Computed values

According to r2SCAN+rVV10, a surface Zn atom (bonded to 3 O, and to O of the adsorbate; 1.6 Å below the adsorbate-free surface's top heavy atom) beside intact adsorbed hexafluoroacetylacetone (enol) on bare a-InGaZnO4 (surface coverage 0.86 nm⁻²) (remark: one small patch, and a learned potential made the glass; at best metastable, as a reacted form is lower; a bond of the surface opens) has a Zn-O bond length (min) of 1.89 angstrom, a largest bonded Zn–O distance of 2.01 angstrom and a r(Zn_surf–O_ads) of 1.99 angstrom.